Computed values

Ba2Ni3N2 (#41), nonmagnetic calculation by DFT-r2SCAN → density 5.88 g/cm³, cohesive energy 4.43 eV/atom, states at Fermi level 0.707 per eV per atom
Fe3AlGe (#166) by DFT-r2SCAN → net moment 0.00 μB/atom